| Crystal | Space group | Method | Computed Eg [eV] |
|---|---|---|---|
| NbRu3B | Pm-3m | rev-vdW-DF2 | 0.00 |